Formula  Space group  Functional  Remark  Result
SnHfSrPbO6  Pmmm, no. 47  DFT-PBE  without LO-TO splitting  highest zone-center phonon 777 cm⁻¹
TaLi2SbO6  R-3, no. 148  DFT (LDA)  -  calculated band gap 2.81 eV